Calculated properties

formula; theory; USFE [J m⁻²]; shear elastic constant C′ [GPa]; Peierls stress [GPa]
W–4Re strained −1% glide, +0.5% normal; VASP (PBE) with frozen cores; 2.06; 158; 0.866